Simulation summary

We ran DFT (PBEsol) on a ruthenium-on-indium substitution in L12 Ni₃In (12.5% Ru-doped) and found that its length of lattice vector a is 3.663 Å, its mean dopant-site bond length (CN = 12) is 2.507 Å and its atomic volume change ΔΩ/Ω0 is -1.610 %.

We ran DFT (r2SCAN) on quartz (silica) in P3₂21 and found that its length of lattice vector a is 4.925 Å and its lattice parameter c is 5.423 Å. Measurements on it find a = 4.9, c = 5.397 Å (α-quartz, single crystal).